When an In atom (bonded to 6 O at 2.12 to 2.26 Å) in amorphous In-Zn oxide (In:Zn = 2:1) (defect-free, quenched sample 3) is calculated with HSE06 on r²SCAN geometries (remark: such values missed their lab check, which had only other elements; a learned potential made the glass), the C_Q(¹¹⁵In) is -56 MHz.
We ran HSE06 on r²SCAN geometries on an In atom (with a share of the trapped electrons; neighbours O at 2.09, 2.22, 2.27 and 2.29 Å; nearest metal In at 2.86 Å; 2.52 Å from the defect) at interstitial H (charge -1; as a hydroxyl; nearest metals In at 2.5 Å, In at 2.6 Å, In at 2.8 Å, In at 3.0 Å and In at 3.3 Å) in amorphous In-Ga oxide (In:Ga = 3:1) (remark: such values missed their lab check, which had only other elements; a learned potential made the glass; it may ionize in a larger cell; metals trap two of the electrons, and in HSE06 such forms are almost never as stable as charge +1) and found that its C_Q(¹¹⁵In) is -285 MHz and its asymmetry η_Q of the quadrupole coupling tensor is 0.55.